PW6B95-D3(BJ)//ωB97X-D3(BJ) predicts that a gas-phase ligand-exchange intermediate (reactants WBr5 + BH3, products WHBr4 + BH2Br) (doublet, with both the old and the new bonds) (remark: not checked against measurements; strong spin-orbit coupling is left out) has a H − H(separated reactants) at 298 K of -90.1 kJ mol⁻¹.

PW6B95-D3(BJ)//ωB97X-D3(BJ) gives an intermediate structure along the reaction coordinate for gas-phase NH3 addition to MoO2Cl2 yielding Mo(NH2O)(OH)Cl2 (singlet, whose only reacting bonds are the old H-N and the new N-O) (remark: not checked against measurements) a H − H(separated reactants) at 298 K of 254.1 kJ mol⁻¹.

ωB97M-V//ωB97X-D3(BJ) gives the reactant complex of the gas-phase reaction Hf(MeCp)2(CH3)2 + Si(OH)2(OSiH3)2 → Hf(OSi(OH)(OSiH3)2)(MeCp)(CH3)2 + MeCpH (singlet; second reactant: a molecular model of a geminal silanol; surface modeled: silica; MeCpH: 1-methylcyclopentadiene) (remark: not checked against measurements) a H − H(separated reactants) at 298 K of -32.5 kJ mol⁻¹.

PBE0-D3(BJ)//ωB97X-D3(BJ) predicts that the reactant complex of the gas-phase ligand exchange HfI4 + SiH3N(CH3)2 → Hf(N(CH3)2)I3 + SiH3I (singlet) (remark: not checked against measurements) has a H − H(separated reactants) at 298 K of -56.6 kJ mol⁻¹.